Calculations on MoLi$_4$Br$_6$F [F-43m] with r2SCAN+U+rVV10 yield a mean field temperature of 6.0 K, a Curie Weiss temperature of -18 K, a magnon bandwidth of 2.1 meV and a fastest magnon speed of 1.7 km/s.